Calculated properties

formula & system & theory & result \\
\hline
TS of the protolysis WOCl$_4$(g) + PH$_3$(g) → WO(PH$_2$)Cl$_3$(g) + HCl(g) & singlet path & ωB97X-D3(BJ) & W-Cl distance (breaking bond) 2.78 Å; Mayer bond index of the breaking W···Cl bond 0.44; H-P distance (breaking bond) 1.69 Å; Mayer bond index of the breaking H···P bond 0.46; W-P distance (forming bond) 2.53 Å; MBO(W···P) for the bond being formed 0.82 \\
post-reactive complex for WH$_2$(O)Cl$_2$ + AlH$_3$ → WH$_3$(O)Cl + AlH$_2$Cl (ligand exchange, gas phase) & singlet & ωB97X-V & W–Cl separation for the bond that undergoes scission in the reaction 2.65 Å; Mayer bond index of the W-Cl bond that the reaction cleaves 0.36; Al–H separation for the bond that undergoes scission in the reaction 3.72 Å; Mayer bond index of the Al-H bond that the reaction cleaves 0.00; W-H bond distance (bond that forms during the reaction) 1.68 Å; Mayer bond order (MBO) of the W–H bond created during the reaction 0.96 \\
gas-phase ligand-exchange reaction WO(CH$_3$)Cl$_3$ + Al(CH$_3$)$_3$ → WO(CH$_3$)$_2$Cl$_2$ + Al(CH$_3$)$_2$Cl & - & ωB97X-D3(BJ) & first reactant's reacting W–Cl bond length 2.28 Å; Mayer bond order in reactant 1 of the W–Cl bond involved in the reaction 1.10; atomic charge of W in the first reactant from Hirshfeld population analysis 0.69 e; R_Al–C (reacting bond in reactant 2) 1.96 Å; Mayer bond order (MBO) of the reactive Al–C bond in the second reactant 1.05; charge on the aluminum centre in the second reactant by Hirshfeld partitioning 0.59 e \\